Compound, Symmetry, System, Functional, Computed lowest direct bandgap [eV]
trigonal AsO6PbSb, P312, "(0001) biaxial strain, ε = -1.2%", r²SCAN, 3.030
orthorhombic GeO4Sn, Pmn21, "[001], [100] shear strain component = +2.25%", PBE, 0.672
cubic Al4As3P, P-43m, -, PBEsol, 1.225
monoclinic GeO4Si, C2, under uniaxial strain of +1.5% in the [001] direction, HSE06@PBE, 6.336